Simulation summary

- aqueous Al(OH)₂(H₂O)-NHAl(OH)₂(H₂O) + H₂PO₄⁻ reaction (Al–N cleavage, AlN cluster model), 3 additional explicit H₂O, etchant at 1 mol L⁻¹, path starting with binding of the new group at the metal center: LC-ωPBE-D3(BJ)/SMD//B3LYP-D4 (remark: this method missed its lab check; the change with temperature is unreliable; the metal has fewer neighbors than in many solids, so may react far more easily than its film; the metal may hold too few waters; ωB97M-V's barriers on metals are below measured ones; forms with a further bridge, which can be much lower, were left out) log10 of the pseudo-first-order Eyring rate constant per bond in s⁻¹ at 80 °C and 1 mol/L etchant 5.5, log10 of the pseudo-first-order Eyring rate constant per bond in s⁻¹ at 160 °C and 1 mol/L etchant 6.9
- dissociation of adsorbed SiClI₃ into SiClI₂* and I* on Si-terminated CoSi₂(111): harmonic transition-state theory on optB88-vdW//rev-vdW-DF2 (remark: the same calculation in rev-vdW-DF2 missed its lab check on barriers) log10 of the forward rate coefficient in s⁻¹ at 200 °C 9.5, log10 of the forward rate coefficient in s⁻¹ at 300 °C 10.2, log10 of the forward rate coefficient in s⁻¹ at 400 °C 10.6, log10 of the reverse reaction rate per site in s⁻¹ at unit coverages and 300 °C -0.7, log10 of the reaction probability per gas-surface collision at 300 °C -0.6
- the reaction AlCpCl* → AlCl* + (Cp)* on Al/Ir-terminated IrAl(110): rev-vdW-DF2 TS Al···C distance (bond cleavage) 2.57 Å, magnitude of the imaginary frequency at the transition state in the rigid-slab approximation 167 cm^-1, Bader charge on the adsorbate in the transition state (net) 0.66 e, zero-point energy correction to the forward activation energy -0.02 eV
- bare Ru(0001) surface, reaction RuCpEt(CO)2 → C9H9O2Ru* + H* (by C-H scission; RuCpEt(CO)2 = dicarbonyl(cyclopentadienyl)(ethyl)ruthenium) at a full inhibitor layer of aniline (bound by aniline → C6H6N* + ½ H2; 1.9 per nm²), 1.57 nm² surface unit cell: r2SCAN+rVV10 (remark: an unconfirmed saddle) reacting C-H distance at the transition state 1.48 Å, reacting H-Ru distance at the transition state 1.87 Å, reacting C-Ru distance at the transition state 2.14 Å
- otherwise H-saturated 4H-SiC(0001), reaction NH2* → NH* + H* (decomposition of an adsorbed fragment; the group's H moves to a surface Si atom that is two bonds from its site) at two neighbouring top atoms (Si-NH2 and bare Si), surface cell area 0.98 nm²: ωB97M-V//r2SCAN+rVV10 (remark: r2SCAN+rVV10 missed its lab check on barriers) activation energy barrier (Ea) 1.90 eV, reverse activation energy 0.90 eV
- cubic yttrium sesquioxide in Ia3̄, cubic, P(O): r2SCAN with HSE06 band edges (remark: this method missed its lab check on levels) ZPL (h⁺ capture at q = -1) 3.23 eV, Franck-Condon shift dFC for capture of a hole by a center of charge -1 0.94 eV, mean phonon energy ħω for hole capture at q = -1 52 meV, Huang–Rhys factor (lower bound) for hole capture in the -1 charge state 17.9, classical hole capture barrier (q = -1) 1.40 eV, emission FWHM at 300 K for hole capture in charge state -1 0.60 eV
- ZrO₂ in the antipolar Pbca structure, dual-substituted on the cation sublattice with 3.12% Sc and 3.12% Nb, fully relaxed Zr₃₀ScNbO₆₄ supercell, one special quasi-random structure: HSE06 on r2SCAN+rVV10 geometries (remark: not checked against measurements) calculated bandgap (counting any defect levels) 4.71 eV
- Ti(HI)NI₂ adsorbed on TiN(100) exposing both N and Ti atoms: rev-vdW-DF2 (remark: a bond is so stretched that an adsorbate may be little more than its pieces) length of the Ti–N bond in the adsorbed state 1.72 Å
- surface decomposition of CH₃CHCH₃* to CH₃CCH₃* + H* on the Si termination of TiSi₂(111) in the C54 phase: rev-vdW-DF2 (remark: not checked against measurements) surface reaction energy ΔE, each adsorbate in its own cell 0.61 eV
- clean Si0.75Ge0.25(001)-2×1, band of the rock of SiH3 bonded to Si (mixed with the motion of the slab's own bonds; 2 modes per cell) at the reacting site after the step SiH4(g) → SiH3* + H* (at the two atoms of one dimer (bare Si and bare Si)), 2.4 nm² cell: PBEsol (remark: not checked against measurements; the product may have lower forms) infrared intensity per cell for polarization perpendicular to the surface 1.2 km/mol
- aqueous hydrolysis of the silicon model compound SiH(OH)₂-SiH₃ at the Si-Si bond, microsolvated by 3 additional waters, in pure water, associative channel, not the lowest located: ωB97M-V/C-PCM//B3LYP-D4 (remark: this method missed its lab check) effective activation Gibbs energy at 25 °C (maximum rise above the lowest preceding minimum, reactants included) 106.1 kJ mol⁻¹
- the gas-phase dissociative electron attachment e⁻ + AlMe(Me-amd) → Al(Me-amd) + CH3⁻, Me-amd: N,N'-dimethylacetamidinato: ωB97M-V//ωB97X-D3(BJ) (remark: not checked against measurements) thermodynamic threshold (T = 0 K) 1.85 eV
- orthorhombic Ga2 Lu1 Pd1 in Cmcm, orthorhombic, r2SCAN-optimized geometry with lattice parameters a < c < b: r2SCAN+SOC (ρ₀λ)_a, constant mean free path 13.2 ×10⁻¹⁶ Ω m², ρλ along the b axis at constant λ 17.6 ×10⁻¹⁶ Ω m², ρλ along the c axis at constant λ 16.2 ×10⁻¹⁶ Ω m², ρλ product (constant mean free path, from the direction-averaged conductivity) 15.4 ×10⁻¹⁶ Ω m²
- splitting of chemisorbed CF₂C(O)CC(CF₃)O into adsorbed CF₃C(O)CC(CF)O and a fluorine adatom on Al-terminated θ-CuAl₂(001): RPBE//rev-vdW-DF2 (remark: the surface itself rearranges) activation energy from the adsorbed reactant 0.38 eV
- wurtzite GaN with 8.33% Ca and 8.33% Sn on the cation sublattice, zero external stress, random alloy modelled by one Ga₄₀Ca₄Sn₄N₄₈ SQS, no domain walls: LDA (remark: not checked against measurements) stiffness coefficient C11 308 GPa, stiffness coefficient C12 129 GPa, stiffness coefficient C13 106 GPa, stiffness coefficient C33 321 GPa, stiffness coefficient C44 79 GPa
- O-atom loss on electron ionization of gaseous WO₂I (products: WOI⁺ + O + 2 e⁻): B2GP-PLYP-D3(BJ)//ωB97X-D3(BJ) (remark: not checked against measurements) thermodynamic threshold (T = 0 K) 15.35 eV
- the gas-phase reaction Ti(iPr)(OMe)3 → TiH(OMe)3 + propene: PBE0-D3(BJ) (remark: not checked against measurements) enthalpy of activation, ΔH‡, at T = 298 K for one step 147.6 kJ mol⁻¹, one-step entropy change on activation at 298 K and 1 bar -18 J/(mol K)
- SiHCl adsorbed on the NiSi (010) facet terminated by nickel and silicon (b axis shortest, c axis longest): rev-vdW-DF2 net QTAIM charge on the adsorbate -0.14 e, ΔΦ (after minus before adsorption) at one adsorbate per 1.16 nm² 0.17 eV, maximum harmonic vibrational wavenumber of the adsorbate 1520 cm^-1
- gas-phase dissociative electron attachment e⁻ + Si(OEt) → Si⁻ + OEt: PBE0-D3(BJ)//ωB97X-D3(BJ) (remark: not checked against measurements; a structure keeps a stray imaginary mode) thermodynamic threshold (T = 0 K) 2.92 eV
- fluorinated monoclinic ZrO2(-111), with 18.0 F per nm², reaction Zr(NMe2)* + F* + Ga(NMe2)3(g) → Zr(NMe2)2* + GaF(NMe2)2(g) at a top Zr atom (originally bonded to already come out onto the surface, 6.4 Å from its site, and has 6 F), in a rebuilt form of the surface, 1.33 nm² cell: RPBE//r2SCAN+rVV10 (remark: not checked against measurements; includes a rearrangement of the surface; the surface has many rebuilt forms, and lower ones may exist; the surface is metastable, as it has a lower form) reaction energy for uptake of the ligand 0.46 eV
- densified glassy SiO₂, one Xe atom, at the migration bottleneck of one glass model, inside a ring with 8 Si and 8 O members, centred 1.69 Å from the nearest atom before gas insertion, tightest contact 2.70 Å from guest Xe to host O: transition-state theory on r2SCAN+rVV10 (remark: not checked against measurements; the glass is a bond-switching model; uncertain by an order of magnitude or more; a real film may be far more permeable) log10 of that cell's dilute-gas permeability in mol/(m s Pa) at 25 °C -84.2, log10 of that cell's dilute-gas permeability in mol/(m s Pa) at 200 °C -58.5, log10 of that cell's dilute-gas permeability in mol/(m s Pa) at 400 °C -45.5, log10 of that cell's dilute-gas permeability in mol/(m s Pa) at 900 °C -32.3
- a-HfO₂ (6.7 OH/nm²), MoO2Cl2 adsorbed on a full inhibitor layer of ethanol (bound by EtOH + OH* → C2H5O* + H2O; 5.9 per nm²), 1.19 nm² surface unit cell, gas-phase pressure of 10 Pa: transition-state theory on HSE06-D3(BJ)//r2SCAN+rVV10 (remark: not checked against measurements; one patch of a glass that a learned potential made; with estimated vibrations) lg θeq for molecular adsorption at 400 °C, with no reactions considered -7.9
- two-atom system of uncharged Mn and Cd in free space, lowest electronic state found, positive when Cd carries the partial positive charge: scalar-relativistic r2SCAN dipole at 1.3 Å internuclear separation -1.04 D, dipole at 1.4 Å internuclear separation -2.01 D, dipole at 1.5 Å internuclear separation -0.55 D, dipole at 1.6 Å internuclear separation -0.57 D, dipole at 1.8 Å internuclear separation -0.63 D, dipole at 2 Å internuclear separation -0.68 D
- gas-phase ion-pair dissociation e⁻ + WO₂ → WO⁺ + O⁻ + e⁻: PBE0-D3(BJ)//ωB97X-D3(BJ) (remark: not checked against measurements) thermodynamic threshold (T = 0 K) 13.12 eV
- two-atom system of uncharged Ni and Ru in free space, most stable electronic state found: scalar-relativistic r2SCAN highest occupied molecular orbital (HOMO) energy at r = 0.3 Å -4.47 eV, highest occupied molecular orbital (HOMO) energy at r = 0.35 Å -4.19 eV, highest occupied molecular orbital (HOMO) energy at r = 0.4 Å -4.79 eV, highest occupied molecular orbital (HOMO) energy at r = 0.45 Å -4.79 eV, highest occupied molecular orbital (HOMO) energy at r = 0.5 Å -4.16 eV, highest occupied molecular orbital (HOMO) energy at r = 0.6 Å -4.59 eV
- polar orthorhombic (Pca21) Hf0.5Zr0.5O2 with uncompensated vacancies on 3.12% of the O sites, (111) film at +2% biaxial strain, one quasi-random Hf16Zr16O62 cell: PBEsol (remark: not checked against measurements) one third of the trace of the static dielectric tensor at fixed strain 26.6, out-of-plane static dielectric constant at fixed strain 24.9, ⟨ε∞⟩ 5.80, ε11^S (static, a = long axis) 23.1, static dielectric constant along b at fixed strain 29.2, εcc(0) at fixed strain, c being the polar axis 27.6
- gaseous Nb(OOH)F4: ωB97X-D3(BJ) dipole moment μ 3.08 D
- amorphous InGaZnO_x (In/Ga/Zn molar ratio 1/1/4), O atom (neighbours Ga at 1.85 Å (which has 4 O), Zn at 1.99 Å (4 O), Zn at 2.06 Å (4 O), Zn at 2.40 Å (4 O); 2.82 Å from the defect) at an O vacancy (charge 0; the missing O was bonded to 2 Ga and 1 Zn; nearest metals Ga at 1.4 Å, Ga at 1.6 Å, Zn at 1.7 Å, Ga at 3.1 Å and Ga at 3.5 Å), spectral broadening 1 eV, measured ZnO peak used as the energy calibration standard: r2SCAN with half a core hole (remark: such values missed their lab check; a learned potential made the glass) O K-edge absorption onset at a cross section of 0.25 Mb 531.84 eV, centre of gravity of the oxygen K-edge X-ray absorption spectrum over 528–548 eV 538.56 eV, X-ray absorption peak energy Ep (O K edge, 1st of 4 peaks) 534.9 eV, energy of the 2nd of 4 maxima in the oxygen K-edge X-ray absorption spectrum 537.4 eV, hν at O K-edge XAS peak 3 of 4 541.2 eV, energy of the 4th of 4 peaks in the oxygen K-edge X-ray absorption spectrum 543.0 eV
- rutile titanium(IV) oxide, As(O), optimal growth conditions for doping, As at 0 eV and O at -3.71 eV on a chemical-potential scale where the pure elements are 0: r2SCAN with HSE06 band edges (remark: an unsure finite-size correction; not checked against measurements) formation energy in the +5 charge state with the Fermi level at the valence band maximum -10.87 eV
- amorphous In-Ga-Zn oxide (In:Ga:Zn = 5:1:6), Zn atom (neighbours O at 1.98, 2.03, 2.08, 2.15 and 2.49 Å; nearest metal Zn at 2.91 Å; 3.92 Å from the defect) at an O vacancy (charge +1; the missing O was bonded to 1 In, 1 Ga and 2 Zn; nearest metals Ga at 1.6 Å, In at 2.1 Å, Zn at 2.2 Å, Zn at 2.9 Å and Zn at 2.9 Å): r2SCAN (remark: not checked against measurements; a learned potential made the glass; it may ionize in a larger cell; the isotropic part lacks core polarization; this form is never the stable one in HSE06) ⁶⁷Zn isotropic hf coupling 16.0 MHz, smallest-magnitude ⁶⁷Zn A-tensor principal component 14.7 MHz, zinc-67 principal hyperfine parameter A of intermediate magnitude 15.4 MHz, ⁶⁷Zn HFC tensor principal value of greatest magnitude 17.8 MHz
- wurtzite AlN with Ca on 8.33% of the cation sites and Zr on 8.33% of the cation sites, stress-free, one quasi-random Al40Ca4Zr4N48 cell: r2SCAN+rVV10 static k value perpendicular to the c-axis at fixed strain 9.01, static relative permittivity εr along c at constant strain 11.29
- orthorhombic Cu2 Lu1 in Imma, orthorhombic, r2SCAN-relaxed structure, a < b < c: LAK + Boltzmann transport with a constant relaxation time (remark: the same calculation in r2SCAN missed its lab check on Hall coefficients for a constant mean free path) weak-field ordinary Hall coefficient at 295 K with the magnetic field along the a axis -0.466 ×10⁻¹⁰ m³/C, ordinary Hall effect (OHE) coefficient in a weak b-axis magnetic field at 295 K (negative for electrons) 0.080 ×10⁻¹⁰ m³/C, 295 K low-field ordinary Hall coefficient (B along c, electrons negative, holes positive) 1.35 ×10⁻¹⁰ m³/C, ordinary ⟨RH⟩ (295 K, B → 0, orientation average) 0.321 ×10⁻¹⁰ m³/C